Calculated properties

Calculations on a sheet of MoSeTe (parallel bilayer, Te-on-Mo stacking) with r²SCAN (remark: doubtful) yield an EA of 4.94 eV.
With PBE, we obtain for Ni2PtSi (space group Pmm2, orthorhombic) an E_f of -0.34 eV per atom.
Calculations on a sheet of SbNbC2 (bilayer, one layer rotated by 180°, Sb directly above Sb) with HSE03 yield a computed smallest direct gap of 1.544 eV.
Experiment gives LaYO3 (Pnma) a static permittivity of 29 (film, La2O3 and Y2O3 combined 1:1). Calculations on LaYO3 (space group P3m1, trigonal) ((1,1) superlattice) with PBEsol yield a static εr of 21.7.
With rev-vdW-DF2, we obtain for a sheet of Cr2Se2Te (two layers, turned 180°, Te over Cr) a computed bandgap energy of 0.00 eV.
With PET-MAD-S 1.6 (machine-learned potential), we obtain for Zn4S2SeTe (space group Pm) a Hill shear modulus of 29.13 GPa, an E_VRH of 75.67 GPa, a Poisson's ratio νH in the Hill approximation of 0.299, an isotropic aggregate VP of 4.547 km/s, a S-wave velocity of the polycrystalline material of 2.435 km/s and an elastic-constant Debye temperature TD of 286.8 K.
Calculations on BaSrW2O6 (space group P4/mmm, tetragonal) with PET-OMat-S (machine-learned potential) yield a Hill shear modulus of 57.69 GPa, an E_VRH of 153.5 GPa, an elastic tensor component C11 of 248.2 GPa, an elastic tensor component C12 of 108.0 GPa, an elastic tensor component C13 of 100.8 GPa and an elastic tensor component C33 of 243.8 GPa.
With PET-OMat-S (machine-learned potential), we obtain for TiCoSi (space group Pnma, orthorhombic) an E_f of -0.82 eV per atom.
With r²SCAN, we obtain for Sr2Ca2As2O (space group I4/mmm, tetragonal) ((1,1) superlattice) a direction-averaged hole mass mh (harmonic mean) of 0.479 mₑ.
Calculations on CuNi2Ge2 (space group Pmma) with PBE yield a density of states N(E) averaged over approximately EF ± 0.4 eV of 0.481 states/eV per atom.
Calculations on MnCdAsI (space group P3m1, trigonal) with r2SCAN+rVV10 yield a net magnetization of 1.21 Bohr magnetons per atom.
With MACE-MPA-0 (machine-learned potential), we obtain for Ni2SnBi (space group P-6m2, hexagonal) ((1,1) superlattice) a Hill shear modulus of 42.15 GPa, an E_VRH of 109.2 GPa, a maximum zone-centre vibrational frequency of the computational cell of 207.2 cm-1, a Poisson's ratio νH in the Hill approximation of 0.295, an isotropic aggregate VP of 3.837 km/s and a S-wave velocity of the polycrystalline material of 2.069 km/s.